First-principles data

cubic BAs [F-43m], W on B's site / HSE06 / W–B nearest-neighbour bond length for charge +1: 2.10 angstrom / off-centre displacement of the W atom at charge +1: 2.05 angstrom / W–B nearest-neighbour bond length for charge 0: 2.10 angstrom / off-centre displacement of the W atom at charge 0: 2.03 angstrom / W–B nearest-neighbour bond length for charge -1: 2.11 angstrom / off-centre displacement of the W atom at charge -1: 2.07 angstrom
c-boron monophosphide, tungsten in an interstitial position (Wᵢ) / HSE06 / W–B nearest-neighbour bond length for charge +2: 2.07 angstrom / W–B nearest-neighbour bond length for charge +1: 2.05 angstrom / W–B nearest-neighbour bond length for charge 0: 2.07 angstrom